Q: What does r2SCAN give for a cobalt-for-bismuth substitution in Bi2Si3O9 in P63/m (site fraction 1/4)?
A: The substitutional energy is 2.42 eV.